HSE06 gives V_O near the interface of m-HfO₂ (001) over amorphous SiO₂ (0.8 Å into monoclinic HfO₂ from interface 2, site bonded to 2 Hf) (remark: one site in one model; this method missed its lab check) an isotropic Hf-177 hyperfine coupling constant of the atom with the largest spin density, charge state -1 of 68.1 MHz.